[PBEsol+D3(BJ)] LiLaBi2 (space group P4/nmm), (100) surface, 9.1 Å film (remark: doubtful: it includes the strain energy of another functional's geometry): surface energy σ = 1.36 J/m2
[rigid-ion Morse (force field)] moganite (silica) (space group C2/c, No. 15), (001) face, 3.4 Å thick layer (remark: doubtful): surface energy σ = 1.86 J/m2; vs experiment: SiO2 (amorphous): mean surface energy = 0.26 J/m² (siloxane (Si-O-Si) surface)
[WC] Na5LiC6 (space group Imm2, No. 44), (010) face, 18.2 Å thick layer (remark: doubtful: it includes the strain energy of another functional's geometry): surface energy σ = 0.45 J/m2
[PBE+D3(BJ)] fcc calcium, (110) face, 13.5 Å thick layer (remark: doubtful: it includes the strain energy of another functional's geometry): surface energy σ = 0.67 J/m2
[MACE-MPA-0 (machine-learned potential)] IrMn (space group P4/mmm, No. 123), (110) face, 9.2 Å thick layer: surface energy σ = 2.39 J/m2
[r2SCAN meta-GGA] In2Au3Sb5 (space group R3m, No. 160), (11-20) face, 6.7 Å thick layer (remark: doubtful: it includes the strain energy of another functional's geometry): surface energy σ = 0.28 J/m2
[r2SCAN meta-GGA] B20 PtAl (space group P213), (001) surface, 4.9 Å film (remark: doubtful: it includes the strain energy of another functional's geometry): surface energy σ = 1.51 J/m2
[DFT (PBE)] NbSn2 (space group Fddd, No. 70), (010) face, 9.9 Å thick layer: surface energy σ = 1.09 J/m2
[DFT (PBEsol)] hafnium germanate (space group Cmmm, No. 65), (100) face, 6.5 Å thick layer: surface energy σ = 0.80 J/m2
[PET-MAD-S 1.6 (machine-learned potential)] Si2CGe (space group P3m1, No. 156), (11-20) face, 7.0 Å thick layer: surface energy σ = 0.57 J/m2
[DFT (PBEsol)] rock salt lutetium bismuthide, (001) face, 6.2 Å thick layer (remark: doubtful: it includes the strain energy of another functional's geometry): surface energy σ = 0.57 J/m2
[DFT (PBEsol)] LaTaO4 (space group P2/c), (010) surface, 11.3 Å film: surface energy σ = 0.65 J/m2
[DFT (PBEsol)] A-type lutetia (space group P-3m1, No. 164), (0001) face, 17.2 Å thick layer: surface energy σ = 0.87 J/m2
[DFT-LDA] TiMoC (space group I-4m2, No. 119), (100) face, 6.3 Å thick layer (remark: doubtful: it includes the strain energy of another functional's geometry): surface energy σ = 2.58 J/m2
[PET-MAD-S 1.6 (machine-learned potential)] In2GaAsSb2 (space group P3m1), (11-20) surface, 9.0 Å film: surface energy σ = 0.49 J/m2
[RPBE] K2PtS2 (space group Immm), (010) surface, 13.7 Å film (remark: doubtful: it includes the strain energy of another functional's geometry): surface energy σ = 0.42 J/m2